Calculated properties

Compound & System & Method & Remark & Result \\
\hline
transition state for inward diffusion of C at RhAl(110) with mixed Al/Rh termination & 1.3 carbon atoms nm⁻², on the path linking the energetically preferred surface and subsurface (to 2.15 Å depth) positions & rev-vdW-DF2 & - & wavenumber ν̃ of the lower of two localised C modes across the path in a static lattice 496 cm⁻¹; C local vibrational mode (LVM) frequency, higher of two normal to the migration path, host frozen 678 cm⁻¹ \\
polar Pca2₁ phase of ZrO₂ with 12.5 cat.% Ce & ε_biax = 0%, (111) film, one Zr₂₈Ce₄O₆₄ SQS, monodomain, axes: 1 long, 3 along P (P = 0 in fluorite) & DFT-LDA & not checked against measurements & stiffness coefficient C44 79 GPa; stiffness coefficient C55 80 GPa; stiffness coefficient C66 113 GPa \\